- Ra$_4$TeSe$_3$ (Pmmm): r2SCAN+rVV10 average Bader volume of Ra 33.8 Å³, average Bader volume of Te 54.6 Å³, average Bader volume of Se 46.8 Å³
- Ba$_3$Y$_2$O$_6$ (I4/mmm): r2SCAN shifted to the HSE06 gap RI (long-wavelength limit) 1.92, electronic dielectric constant 3.68, index of refraction at 589 nm 1.96, birefringence Δn at long wavelengths 0.077, refractive-index anisotropy at 589 nm 0.087, Abbe number (ν$_d$) 34
- Ca$_2$CdSnCl$_8$ (P2/m): HSE06 theoretical direct band gap 4.44 eV, theoretical E$_{gap}$ with SO coupling 4.16 eV, theoretical smallest same-k valence-to-conduction gap with SOC 4.37 eV
- Cs$_2$ZnZr$_2$F$_{12}$·6H$_2$O (P2$_1$/c): r2SCAN shifted to the HSE06 gap RI (long-wavelength limit) 1.47, electronic dielectric constant 2.16, index of refraction at 589 nm 1.48, birefringence Δn at long wavelengths 0.017, refractive-index anisotropy at 589 nm 0.018, Abbe number (ν$_d$) 86